Simulation summary

Cd4S3Se (P3m1, #156), pressure: 4 GPa / DFT (PBE) / lattice constant a: 4.145 Å / lattice constant c: 13.53 Å / density: 5.153 g/cm³ / mean distance to the nearest neighbour: 2.525 Å / shortest distance from S to its first shell of neighbours: 2.509 Å / longest distance from S to its first shell of neighbours: 2.521 Å
CuGe2ZrO5 (P3m1, #156) / r2SCAN+rVV10 (remark: doubtful: it includes the strain energy of another functional's geometry) / formation energy: -1.66 eV/atom
Sr2GeMnO6 (P-3m1, #164) / HSE03 (remark: not the ground state) / magnetic moment: 0.30 μB/atom
InBi2SbS6, isolated sheet / PBE+D4 / hole mass (harmonic mean over directions): 1.016 m_e
hexagonal lanthanum oxide, +0.8% (0001) biaxial strain / TPSS / calculated band gap: 3.97 eV [experiment: unstrained La2O3 (P-3m1): band gap = 6.0 eV (approximate)]
MgCs2H2F2 (I4/mmm, #139), +1.5% strain applied along the [001] axis / DFT (PBEsol) / lattice constant a: 4.200 Å / lattice constant c: 14.84 Å / density: 4.188 g/cm³ / mean distance to the nearest neighbour: 2.291 Å / shortest distance from Mg to its first shell of neighbours: 1.961 Å / longest distance from Mg to its first shell of neighbours: 2.100 Å
AlYSc2O6 (P-6m2, #187) / MACE-MPA-0+D3(BJ) (machine-learned potential) / volume: 12.4 Å³/atom
AlB2P3 (P3m1, #156), +0.5% strain applied along the [0001] axis / GLLB-SC / hole mass (harmonic mean over directions): 0.380 m_e